DFT results

According to r2SCAN, the (001) surface of Hf12Re5Os4Au5 in C2/m has a r2SCAN energy change on adsorption of H₂O without dissociation of -1.25 eV.
At the r2SCAN level, Si₁₅C₁₇ in P4̄2m, #111 shows a shear modulus G of 209 GPa and a Young's modulus (Y) of 483 GPa.
According to r2SCAN, SrB2C2 in P4/mbm has a volumetric mass density of 3.72 g/cm^3, a cohesion energy of 6.25 eV/atom and a Fermi-level density of states of 0.077 per eV per atom.
According to r2SCAN, the (001) surface of Sr2La4Al6O16(O2) in Pm has a γ_surf of 1.14 J/m2.
At the r²SCAN+U+rVV10 level, NiReSbO7 in P-3 shows an average volume per atom of 13.2 Å3/atom.
According to r²SCAN+rVV10, Zn₃Cu₂Ni₂Ge in Pmmn, #59 has an average volume per atom of 12.0 Å3/atom.
At the r²SCAN+rVV10 level, La3MgO in Pm-3m shows a compression modulus of 60 GPa.
At the r²SCAN+rVV10 level, the (10-10) surface of Sr3Pt2 in R-3 shows a work function of 2.81 eV.
At the HSEsol level, Ga₄As₂O₉ in P2/m, #10 shows an E_f of -1.74 eV/atom.
At the r²SCAN+D4 level, a (001) slab of AlTeO₄H in P2₁/m, #11 shows a VBM depth below vacuum of 5.72 eV.
According to r2SCAN, a (100) slab of AgYBr₄ in Cmmm, #65 has a γ_surf of 0.06 J/m2.
At the r2SCAN level, Ni3Sn2Sb in P6/mmm shows a total magnetic moment per atom of 0.00 μB per atom.
According to r²SCAN+rVV10, Sc₂₀CsS₂₂ in Pmm2, #25 has a volumetric mass density of 3.47 g/cm^3, an energy relative to the most stable decomposition products of 22 meV atom⁻¹, a cohesion energy of 5.70 eV/atom and a Fermi-level density of states of 0.45 per eV per atom.
According to r2SCAN, Ni2PdGe3 in Cmmm has an E_f of -0.21 eV/atom.
At the r²SCAN+rVV10 level, SrTe2 in I4/mcm shows a volumetric mass density of 5.51 g/cm^3, an energy relative to the most stable decomposition products of 13 meV atom⁻¹ and a cohesion energy of 3.66 eV/atom.
At the r2SCAN level, bcc Pt shows an E_f of 0.10 eV/atom.